DFT results

At the LAK on r²SCAN geometries level, an O atom (bonded to 3 In; 3.77 Å from the defect) at interstitial H (charge -1; as H on metal; nearest metals In at 1.8 Å, In at 2.3 Å, In at 2.5 Å, In at 2.5 Å and In at 3.2 Å) in amorphous In2O3 (remark: such values missed their lab check; a learned potential made the glass; usually not the lowest form at this charge) shows a C_Q(¹⁷O) of 4.95 MHz.

At the harmonic transition-state theory on r²SCAN+rVV10//rev-vdW-DF2 level, the step from cyclo[C(CHC)CH(O)CCHCHCH]* and O* (initial state) to cyclo[C(CHC)CCHCHCCH(O)]* and OH* (final state) on the Ru(10-15) facet (remark: the same calculation in rev-vdW-DF2 missed its lab check on barriers) shows a log10 of the forward rate constant in s⁻¹ at 200 °C, per site at unit coverages of -5.3, a log10 of the forward rate constant in s⁻¹ at 300 °C, per site at unit coverages of -2.1, a log10 of the forward rate constant in s⁻¹ at 400 °C, per site at unit coverages of 0.1 and a log10 of the reverse rate constant in s⁻¹ at 300 °C, per site at unit coverages of 1.7.

At the r²SCAN+rVV10 level, W_6 cluster on monolayer MoTe2 (lowest-energy structure lying parallel to the surface) shows a r_min(W-W) within the cluster of 2.24 Å, a minimum distance to surface Te atoms of 2.65 Å, a net Bader charge of the cluster of 0.82 e, a net spin magnetization of the cluster by Hirshfeld partitioning of 0.6 μ_B and an E_adh (vs. isolated cluster at its as-adsorbed geometry, positive if bound) of 5.57 eV.

At the optB88-vdW//rev-vdW-DF2 level, the dissociation of adsorbed NO into adsorbed N and O on Al-terminated Al3Ti(110) (remark: not checked against measurements) shows a reaction energy with each species adsorbed separately of -3.63 eV.

At the r²SCAN+rVV10 level, NF3 adsorption complex on hydroxylated m-HfO2(-111) (2.3 terminal OH/nm², 2.3 bridging OH/nm², 2.3 H2O/nm²) (coverage 0.76 × 10¹⁴ cm⁻², molecular state) (remark: at best metastable, as a reacted form is lower in r2SCAN+rVV10) shows a shortest N-Hf bond length between adsorbate and surface of 2.69 Å and a largest adsorption-induced change in F-N bond length of -0.018 Å.

According to rev-vdW-DF2//r²SCAN+rVV10, the removal of one surface atom as SiCl(g) on 4H-SiC(0001) slab with each top Si singly terminated by OH, after one-for-one replacement of OH with Cl to a coverage of 6.1 Cl/nm² (0.98 nm² slab cell) (remark: not checked against measurements; an upper bound; on the hexagonally stacked one of this polytype's two terraces; the starting surface has a lower form) has an energy of removal at the most favourable site found, using surface ligands where any are needed of 8.58 eV.

According to rev-vdW-DF2, Ti(CH3)Cl2 adsorbate on Al-terminated γ-TiAl (110) (remark: this method missed its lab check) has a reaction energy to form it from solid titanium and gaseous CH4, HCl and H2 of -3.48 eV.

According to r²SCAN+rVV10, an inhibitor layer of hexafluoroacetylacetone (enol) (bound by Hhfac + OH* → C5HO2F6* + H2O) on methyl-terminated amorphous SiO2 with residual OH (2.8 Si-CH3 and 1.4 OH per nm²), a model of SiOCH (in-plane cell area 1.45 nm²) (remark: this method missed its lab check on layers' densities and losses; another form might fill its gaps; one patch of a glass that a learned potential made; the slab may have a lower form; this layer may not form) has a differential adsorption reaction energy per molecule, 0 → 0.7 molecules/nm² (negative = exothermic) of 0.10 eV and a differential adsorption reaction energy per molecule, 0.7 → 1.4 molecules/nm² (negative = exothermic) of 0.98 eV.